Computed values

[r2SCAN+rVV10] Ag3Te2S in Cmcm, no. 63: cell volume per atom = 26 Å3/atom
[r2SCAN] ordered SrAg2In0.5Al1.5 in P-4m2, no. 115: cell volume per atom = 23 Å3/atom
[r2SCAN+rVV10] Ba3SrSb2 in Immm: cell volume per atom = 42 Å3/atom
[r2SCAN+rVV10] ZnCuTe2 in I-42d, no. 122: cell volume per atom = 26 Å3/atom
[r2SCAN] ordered Zr0.5Ti0.5CrFe in Cm, no. 8: cell volume per atom = 14 Å3/atom
[r2SCAN] Zn3Ni6Ti in P2_1/m, no. 11: cell volume per atom = 12 Å3/atom
[r2SCAN] CrZr10Sb4As in I422, no. 97: cell volume per atom = 21 Å3/atom
[r2SCAN] ordered PdIn0.5Al0.5 in P2_1, no. 4: cell volume per atom = 16 Å3/atom
[r2SCAN+rVV10] GaK2I5 in I4mm, no. 107: cell volume per atom = 43 Å3/atom
[r2SCAN] Sc3Pd5 in Cmmm: cell volume per atom = 17 Å3/atom
[r2SCAN] La4Ni in I4/m: cell volume per atom = 32 Å3/atom
[r2SCAN] RbF2 in I4/mmm, no. 139: cell volume per atom = 19 Å3/atom
[r2SCAN] Pd6SrSi6 in Ibam, no. 72: cell volume per atom = 16 Å3/atom
[r2SCAN+rVV10] Tl4GeBr6 in P4/mnc: cell volume per atom = 31 Å3/atom
[r2SCAN] GaZnCu14 in Amm2, no. 38: cell volume per atom = 12 Å3/atom
[r2SCAN+rVV10] RhSr5Cl5 in C2/m, no. 12: cell volume per atom = 32 Å3/atom
[r2SCAN] Ti6PtAl2 in P-62m: cell volume per atom = 17 Å3/atom
[r2SCAN] Ni9TaGe2 in P4/mmm, no. 123: cell volume per atom = 11 Å3/atom
[r2SCAN] Ga4ZrSc2 in I4/mmm, no. 139: cell volume per atom = 19 Å3/atom
[r2SCAN+U] FeAs3O9 in Cc: cell volume per atom = 14 Å3/atom
[r2SCAN+rVV10] C28H20Cl6FeN4 in P-1, no. 2: cell volume per atom = 11 Å3/atom
[r2SCAN] LiHf2Al9 in P4/mmm: cell volume per atom = 16 Å3/atom
[r2SCAN] Sn5Al2Ba2 in P4/mmm, no. 123: cell volume per atom = 29 Å3/atom
[r2SCAN] Y2Sc2Ge2O in I4/mmm: cell volume per atom = 20 Å3/atom